Computed values

[ωB97M-V//PBE0-D3(BJ)] the gas-phase reaction SiF3I → SiF2I + F: bond dissociation enthalpy at 298 K = 653.3 kJ/mol, Gibbs energy of reaction at 298 K and 1 bar = 607 kJ/mol, Gibbs energy of reaction at 500 K and 1 bar = 575 kJ/mol, Gibbs energy of reaction at 700 K and 1 bar = 543 kJ/mol
[r2SCAN] cubic elemental silver (Ag) in Fm-3m, isolated [110] nanowire with a diameter of 1.32 nm, made, 23 atoms per repeat (remark: not checked against measurements): excess energy over the bulk crystal (0 K) = 0.336 eV/atom, excess energy per nominal surface area (0 K) = 1.03 J/m²